Compound; Symmetry; Theory; Remark; Net magnetic moment [μB per atom]
CeZn2Al2; I4/mmm; r2SCAN; the magnetic order is undecided; 0.00
La2B4O9; P-1; HSE06; -; 0.00